First-principles data

compound & space group & system & method & remark & result \\
\hline
AlAs & F-43m & Cr migration by the interstitial mechanism, zinc-blende, charge +1, unpaired electrons: 5 & HSE06 & - & barrier to long-range migration in three dimensions 0.71 eV \\
SiC & P63mc & H migration by the interstitial mechanism, 4H, charge -1 & HSE06 & - & migration barrier in the (0 0 1) plane 2.50 eV \\
cuprite Cu$_{2}$O & Pn-3m & hydrogen diffusing interstitially, q=-1 & HSE06 & The lowest form's or the saddle's largest moves, in the smaller cell and then in HSE06, add up to over 0.8 Å, so HSE06's value is less sure & barrier to long-range migration in three dimensions 0.16 eV \\
Al2O3 & R-3c & Zn migration by the vacancy mechanism, corundum, on Al's site, paired with a vacancy of Al, charge -4 & r2SCAN & The guest and the vacancy have formal charges of one sign, so they may repel, and be kept together only by the definition & [1 2 -1] migration barrier 2.43 eV; highest transition state energy for dopant hopping 2.02 eV; 3D migration energy E$_{m}$ (upper bound) 2.51 eV \\
AlN & - & diffusion of aluminum-site silicon via aluminum vacancies, q=-2 & RPA+ on r²SCAN's orbitals & this method missed its lab check & migration barrier in the (0 0 1) plane 3.27 eV \\
GaP & F-43m & Cl migration by the interstitial mechanism, zinc-blende, charge +1 & HSE06 & - & barrier to long-range migration in three dimensions 1.31 eV \\
ferroelectric orthorhombic HfO$_{2}$ & - & oxygen vacancy (V$_{\mathrm{O}}$) diffusion, ion charge: -2, path: the easiest & r²SCAN on a learned potential's paths & - & migration energy barrier 0.61 eV \\
orthorhombic ZrCoP & Pnma & cobalt diffusing interstitially, path: the easiest & r²SCAN on a learned potential's paths & - & migration energy barrier 1.68 eV \\
fluorite-type CaF$_{2}$ & Fm-3m & phosphorus diffusing interstitially, q=+5 & r2SCAN & 7 of the search's elastic bands or relaxations gave no result, which could hide a lower path; In r2SCAN a form with the displaced host atom further from the guest, or the host further rearranged, lies up to 0.1 eV below the lowest compact form; In r2SCAN the search met a form with two or more host atoms on other elements' sites, 2.6 eV under the path's top & barrier to long-range migration in three dimensions 2.88 eV \\
InGaZnO4 & - & K migration by the interstitial mechanism, ordered crystalline, charge +1 & RPA+ on r²SCAN's orbitals & r2SCAN's barrier changed by -0.36 eV from the smaller supercell to the larger, so it may not be converged in the cell's size; In r2SCAN a form with the displaced host atom further from the guest, or the host further rearranged, lies up to 0.2 eV below the lowest compact form; this method missed its lab check & [0 1 0] migration barrier 0.98 eV \\
apatite-type Sr$_{5}$(PO$_{4}$)$_{3}$F & - & fluorine diffusing interstitially, ion charge: -1, path: the easiest & HSE06 on a learned potential's paths & - & migration energy barrier 0.01 eV \\
SiO2 & - & Be migration by the interstitial mechanism, α-quartz, charge +2 & CCSD(T) embedded in RPA+ & this method missed its lab check & [0 0 1] migration barrier 0.50 eV \\